Simulation summary

formula	space group	method	result
GdBi<sub>17</sub>Te<sub>17</sub>Se<sub>18</sub>S	P1	HSE06	calculated energy band gap 0.37 eV
Ni<sub>3</sub>Cu<sub>6</sub>Ag<sub>2</sub>Au<sub>2</sub>Al<sub>6</sub>	I4/mmm	r²SCAN	V/N 13.2 Å^3/atom